DFT results

Calculations on C at the Cu Σ11 (113) symmetric tilt GB with [1-10] tilt axis (fcc) (solute concentration at the boundary of 1 atom/0.85 nm²) with DFT-r2SCAN (remark: this method missed its lab check) yield an energy change on moving the solute from an interstitial site in bulk Cu to the most stable segregation site of -0.76 eV.